Computed values

Compound, Space group, System, Functional, Remark, Aluminum-27 nuclear quadrupole coupling eQV_zz/h [MHz], Spin-up minus spin-down electron count in the atom's Voronoi cell [electrons]
w-AlN, -, "Va_Al-H_i associate, charge +1, spin 3/2, about Cs symmetry, nucleus: Al with 4 N at 1.87 to 1.90 Å, 1.9 Å from the atom with the most spin, mean of 2 alike", r²SCAN on HSE06 geometries, a state with opposed spins is lower; the ground state is unsure, 4.73, -0.001
alpha-Al2O3, R-3c, "C on Al's site next to a vacancy of Al, charge -1, spin 1/2, about C1 symmetry, nucleus: Al with 6 O at 1.84 to 1.98 Å, 1.87 Å from the atom with the most spin", PBEsol on HSE06 geometries, -, -1.73, -0.003